First-principles data

a-InGaZnO4 cooled at a rate of 3 × 10¹² K/s, Ga atom (bonded to 4 O; 3.54 Å from the defect) at an O vacancy (charge 0; the missing O was bonded to 3 In; nearest metals In at 1.7 Å, In at 2.1 Å, In at 2.4 Å, Ga at 2.9 Å and Ga at 3.5 Å); LAK on r2SCAN geometries (remark: such values missed their lab check; a learned potential made the glass; the sign means little, as η is near 1); quadrupole coupling C_Q of ⁷¹Ga: 22.2 MHz